{"formula": "H-covered diamond(100) at 4.0 H atoms/nm², starting from the clean (2×1) symmetric-dimer surface", "case": "1.01 nm² slab cell", "xc": "HSE06//r2SCAN+rVV10", "remark": "r2SCAN+rVV10 missed its lab check on level shifts; r2SCAN+rVV10's magnetism here may be an artefact", "shift of the vacuum level from the unmodified surface (against the potential deep in the slab) [eV]": -0.77}
{"formula": "pair of neutral Cl and Kr atoms in vacuum", "case": "lowest-lying state found, central collision (b = 0), energy in the centre-of-mass frame", "xc": "scalar-relativistic r2SCAN", "remark": "not checked against measurements", "distance of closest approach (at 1000 eV) [Å]": 0.530, "distance of closest approach (at 3000 eV) [Å]": 0.3545}
{"formula": "gaseous NbCl5(NH3)⁺", "case": "doublet, cation of: amminepentachloroniobium", "xc": "ωB97X-D3(BJ)", "shortest Nb-Cl distance (center to ligand) [Å]": 2.211, "longest Nb-Cl distance (center to ligand) [Å]": 2.444, "Nb-N distance [Å]": 2.334, "smallest Cl-Nb-Cl angle [degrees]": 62, "largest Cl-Nb-Cl angle [degrees]": 152, "smallest Cl-Nb-N angle [degrees]": 80}
{"formula": "pyridine adsorbed on amorphous HfO2 with 6.7 F per nm²", "case": "adsorbed without dissociation, 0.84/nm²", "xc": "r2SCAN+rVV10", "remark": "not checked against measurements; one small patch, and a learned potential made the glass; the surface is metastable, as it has a lower form", "adsorption energy (negative if bound) [eV]": -1.68}
{"formula": "pair of neutral Sr and Nb atoms in vacuum", "case": "lowest-energy spin-unrestricted solution found", "xc": "scalar-relativistic LDA", "remark": "unlike r2SCAN's", "net number of unpaired spins (1.8 Å apart)": 1, "net number of unpaired spins (2 Å apart)": 1}
{"formula": "abstraction reaction TiF4 + CH3 → TiF3 + CH3F in the gas phase", "xc": "ωB97X-D3(BJ)", "Hirshfeld charge on the Ti in the first product [e]": 0.78, "C-F distance (new bond in the second product) [Å]": 1.39, "C-F Mayer bond order (new bond in the second product)": 0.86, "Hirshfeld charge on the C in the second product [e]": -0.01}
{"formula": "H_i near the HfO2/SiO2/Si0.5Ge0.5(001) interface (Si0.5Ge0.5 strained to Si)", "case": "0.3 Å into the Si0.5Ge0.5 from interface 1, the upper (001) face of Si0.5Ge0.5 against SiO2, bonded to 1 Ge + 1 Si at charge +1, bonded to 1 Si at charge -1, Fermi level at the VBM of Si0.5Ge0.5, against H2 molecules", "xc": "r²SCAN", "remark": "one site in one model; a lower state of another sort isn't counted; not checked against measurements", "formation energy (charge 0) [eV]": 1.26}
{"formula": "Cu substituting for Al at the Σ9 (221)[1-10] symmetric tilt grain boundary in CsCl-type NiAl", "case": "1.35 solute atoms per nm²", "xc": "r2SCAN + Landauer transport", "remark": "this method missed its lab check on pure metals' clean boundaries; a lower structure may exist; may not be converged", "specific resistance added to the clean boundary's [fΩ m²]": -0.010, "specific resistance [fΩ m²]": 1.11, "mean electron reflection probability [%]": 54.0, "Landauer conductance per area [×10¹⁵ S/m²]": 0.4871}
{"formula": "butanal adsorbed on bare W(110)", "case": "adsorbed without dissociation, 0.88/nm²", "xc": "r2SCAN+rVV10", "net Bader charge on the adsorbate [e]": -1.06, "work function change on adsorption [eV]": -0.73}
{"formula": "amorphous SiO2 with 4.1×10¹⁴ OH/cm²", "case": "reaction O-H* + MoOCl4 → O-MoOCl3* + HCl at a full inhibitor layer of ethanol (bound by EtOH + OH* → C2H5O* + H2O; 3.4 per nm²), supercell area 1.45 nm², p_gas = 10 Pa", "xc": "transition-state theory on rev-vdW-DF2//r2SCAN+rVV10", "remark": "not checked against measurements; one patch of a glass that a learned potential made; the slab has a lower form; with estimated vibrations", "log10 of the net rate per site in s⁻¹, ignoring competing reactions (250 °C)": -13.0, "log10 of the net rate per site in s⁻¹, ignoring competing reactions (400 °C)": -10.3, "log10 of the net rate per site in s⁻¹, ignoring competing reactions (550 °C)": -8.6}
{"formula": "pair of neutral Mn and Sr atoms in vacuum", "case": "lowest electronic state found, positive when Sr carries the partial positive charge", "xc": "scalar-relativistic r2SCAN", "dipole moment (0.25 Å apart) [D]": 2.91, "dipole moment (0.3 Å apart) [D]": 2.99, "dipole moment (0.35 Å apart) [D]": 3.18, "dipole moment (0.4 Å apart) [D]": 2.93, "dipole moment (0.45 Å apart) [D]": 2.08, "dipole moment (0.5 Å apart) [D]": -0.08}
{"formula": "bare Mo(110)", "case": "reaction C5H13O2Si* → C3H7* + C2H6O2Si* at a full inhibitor layer of trimethoxy(propyl)silane (bound by Si(nPr)(OMe)3 → SiC5H13O2* + CH2O* + ½ H2; 2.0 per nm²), 1.54 nm² cell", "xc": "transition-state theory on rev-vdW-DF2//r2SCAN+rVV10", "remark": "r2SCAN+rVV10 missed its lab check on layers' densities and losses; a higher saddle may lie on the way", "Arrhenius activation energy of the forward reaction (250 °C) [eV]": 0.81, "log10 of the rate constant of the forward reaction in s⁻¹ (250 °C)": 5.3, "log10 of the forward rate per site in s⁻¹, ignoring the reverse reaction (250 °C)": 5.3}
{"formula": "coherent epitaxial W layer on clean TiN(100)", "xc": "rev-vdW-DF2", "remark": "the same calculation in r2SCAN+rVV10 missed its lab check on wetting", "energy per atom to add monolayer 1 from the unstrained bulk metal (negative if it wets) [eV]": 1.98, "energy per atom to add monolayer 2 from the unstrained bulk metal [eV]": -0.04, "energy per atom to add monolayer 3 from the unstrained bulk metal [eV]": 0.35, "change in surface energy from the first monolayer, against the bulk metal [J/m²]": 3.55, "binding energy per atom of the first monolayer against free atoms (positive if bound) [eV]": 6.76}
{"formula": "CO* adlayer on C49-TiSi2(021) (Si termination, a < c < b)", "case": "slab cell with a surface area of 1.36 nm²", "xc": "optB88-vdW//rev-vdW-DF2", "remark": "not checked against measurements", "mean adsorption energy per adsorbate (negative if bound) (11.1 per nm²) [eV]": -0.84, "mean adsorption energy per adsorbate (negative if bound) (11.8 per nm²) [eV]": -0.77}
{"formula": "wurtzite Al0.67Sc0.33N with Mg on 2.08% of the cation sites and O on 2.08% of the anion sites", "case": "stress-free, one quasi-random Al31Sc16MgN47O cell, lowest unconstrained path found for polarization reversal in 48 formula units", "xc": "GGA-PBEsol", "remark": "not checked against measurements", "switching barrier [meV per formula unit]": 63.8}
{"formula": "gaseous InMe2(OMe)", "case": "name: methoxodimethylindium", "xc": "ωB97M-V//ωB97X-D3(BJ)", "O 2p share of the orbital emptied by vertical ionization [%]": 76, "H 1s share of the orbital emptied by vertical ionization [%]": 14, "C 2p share of the orbital emptied by vertical ionization [%]": 5, "root-mean-square radius of the orbital emptied by vertical ionization [Å]": 1.3}
{"formula": "I2* on γ-TiAl(110) with Al termination", "xc": "r2SCAN+rVV10//rev-vdW-DF2", "remark": "the same calculation in rev-vdW-DF2 missed its lab check on binding energies; the slab's lower magnetic state isn't used", "harmonic free energy of adsorption at 10 Pa (200 °C) [eV]": -0.17, "harmonic free energy of adsorption at 10 Pa (300 °C) [eV]": 0.06, "harmonic free energy of adsorption at 10 Pa (400 °C) [eV]": 0.28}
{"formula": "Cu(hfac)(vtms) adsorbed on Al-terminated θ-CuAl2(001)", "case": "hfac: hexafluoroacetylacetonate, vtms: vinyltrimethylsilane, SiC5H12", "xc": "optB88-vdW//rev-vdW-DF2", "remark": "the same calculation in rev-vdW-DF2 missed its lab check on binding energies", "harmonic free energy of adsorption at 10 Pa (200 °C) [eV]": -2.17, "harmonic free energy of adsorption at 10 Pa (300 °C) [eV]": -1.85, "harmonic free energy of adsorption at 10 Pa (400 °C) [eV]": -1.54}
{"formula": "mono-H-terminated Si(100)-(2×1) (one H bonded to each dimer atom)", "case": "etch step (*Si)2(*SiH)SiH + NH3(g) → (*Si)(*SiH)SiH(NH2) + *SiH (NH3 breaking the Si-Si back bond), 1.18 nm² slab cell", "xc": "HSE06-D3(BJ)//r2SCAN+rVV10", "remark": "r2SCAN+rVV10 missed its lab check on barriers; a higher saddle may lie on the way", "activation barrier (from the adsorbed state) [eV]": 1.51, "transition-state energy (relative to the separated reactants) [eV]": 1.24, "reverse barrier [eV]": 0.88, "overall barrier (largest rise from any state to a later one) [eV]": 1.51}
{"formula": "removal of one neutral SH fragment from the free As(SH)3⁻ ion to leave As(SH)2⁻", "xc": "ωB97M-V//ωB97X-D3(BJ)", "remark": "not checked against measurements", "dissociation energy at 0 K [eV]": 1.58}
{"formula": "TaC", "sg": "Fm-3m", "case": "Au_C defect", "xc": "RPBE on r2SCAN geometries", "remark": "not checked against measurements", "solution energy (against bulk Au and diamond) [eV]": 5.39}
{"formula": "the gas-phase reaction Nb(SiMe3)F4 → NbF4 + SiMe3", "xc": "r2SCAN-D4//PBE0-D3(BJ)", "remark": "not checked against measurements", "bond dissociation enthalpy at 298 K [kJ/mol]": 192.9}
{"formula": "amorphous multicomponent oxide with In, Ga and Zn cations in a mole ratio of 1:2:1", "case": "In atom (with a share of the trapped electrons; neighbours O at 2.17, 2.22, 2.35 and 2.37 Å; nearest metal Ga at 2.65 Å; 4.55 Å from the defect) at interstitial H (charge -1; as a hydroxyl; nearest metals Ga at 2.3 Å, Zn at 2.3 Å, In at 2.6 Å, Ga at 2.8 Å and Ga at 3.0 Å)", "xc": "r²SCAN", "remark": "a learned potential made the glass; it may ionize in a larger cell; metals trap two of the electrons, and in HSE06 such forms are almost never as stable as charge +1", "gain of s electrons in the atom's sphere (relative to the same atom without the defect)": 0.27}
{"formula": "gaseous TiH2", "case": "name: titanium dihydride", "xc": "B2GP-PLYP-D3(BJ)//ωB97X-D3(BJ)", "remark": "not checked against measurements", "vertical ionization energy [eV]": 7.75, "adiabatic ionization energy (the cation is rearranged) [eV]": 6.82, "vertical electron affinity [eV]": 0.38}